First-principles data

At the PBEsol + Boltzmann transport with a constant relaxation time level, tetragonal BaNi2As2 [I4/mmm] (r2SCAN structure) (remark: the same calculation in r2SCAN missed its lab check on Hall coefficients for a constant mean free path; a component's sign depends on the scattering that is assumed; so anisotropic that a polycrystal's value can lie far from the mean) shows a low-field Hall coefficient R0 for H ∥ a at T = 295 K of -0.763 ×10⁻¹⁰ m³/C, a 295 K low-field ordinary Hall coefficient (B along c, electrons negative, holes positive) of -0.193 ×10⁻¹⁰ m³/C and an ordinary Hall coefficient R0 in the weak-field limit at 295 K, averaged over directions (negative for electron-like carriers) of -0.573 ×10⁻¹⁰ m³/C.